compound; space group; system; theory; remark; result
Mg2Zn3SSe4; Cm; -; r2SCAN+SOC; -; theoretical direct gap Eg,dir 2.309 eV
CsNa₂Bi(110) surface; Fm-3m; thickness t = 5.7 Å; TM; doubtful: the gap is so narrow that the bands may be crossed or inverted; theoretical direct gap Eg,dir 0.144 eV
RbSrCl2Br; P4/mbm; (101) surface, 9.4 Å film; DFT-HSE06; -; theoretical direct gap Eg,dir 5.405 eV
Cs2CuAuBr6; I4/mmm; (100) surface, 7.5 Å film; DFT-HSE06; -; theoretical direct gap Eg,dir 2.024 eV
SrCa₄O₅; C2/m; -; HISS; -; "theoretical direct gap Eg,dir 6.341 eV; hole effective mass (harmonic mean over directions) 0.878 m₀"
MgZnSe2; I-42d; (110) surface, 4.1 Å film; DFT-HSE06; -; theoretical direct gap Eg,dir 3.764 eV
BeHgS2; R3m; (11-20) surface, 7.5 Å film; HSE12; -; theoretical direct gap Eg,dir 2.978 eV
SrHOBr; P6₃mc; -; WC; -; theoretical direct gap Eg,dir 4.281 eV